Simulation summary

KLi2As (space group Pmmn), temperature: 300, mass of: Li, mass: 23.0 by Boltzmann equation in r²SCAN, with Li's mass set to 23 => relative coherence contribution to the lattice thermal conductivity at 300 K (BTE, r2SCAN, one element's mass changed) 7.00 %, 4-phonon to total scattering rate ratio τ_4ph⁻¹/τ_tot⁻¹ for heat-carrying modes with one element's mass rescaled (phonon BTE, r2SCAN, 300 K) 10.0 %, phonon MFP at 50% κ_L accumulation at 300 K from the r2SCAN BTE with the atomic mass of one element modified 8.7 nm, κ_ph,a (300 K, r2SCAN BTE, modified mass for one atomic species) 3.19 W/mK, b-axis lattice thermal conductivity at 300 K (BTE, r2SCAN) with the atomic mass of one element changed 1.63 W/mK, r²SCAN Boltzmann transport lattice thermal conductivity κ_lat along c at 300 K with an artificial mass for one element 1.22 W/mK